Computed values

Crystal & Space group & Case & Theory & Average transverse strain [%] \\
\hline
BaAu2O4 & I41/a & +1.2% uniaxial strain along [001] & r²SCAN & -0.519 \\
Li$_2$BaTiO$_4$ & I$\bar{4}$2m & -0.75% strain applied along the [001] axis & r²SCAN & 0.185 \\
ordered HgSe$_{0.4}$Te$_{0.6}$ & R3m & -0.75% strain applied along the [1$\bar{1}$00] axis & r²SCAN & 0.281 \\
TiIrGe & P$\bar{6}$m2 & +1.5% strain applied along the [0001] axis & r²SCAN & -0.194 \\
GaCl & Cmcm & -0.8% strain applied along the [001] axis & rVV10 & 0.445 \\
Al3NAs2 & I-4m2 & -1.5% uniaxial strain along [110] & r²SCAN & 0.517 \\
CdI2-type SnSe$_2$ & - & +1.5% strain applied along the [1$\bar{1}$00] axis & r2SCAN+D3(BJ) & -0.423 \\
AlN & R3m & -0.8% uniaxial strain along [0001] & r²SCAN & 0.132 \\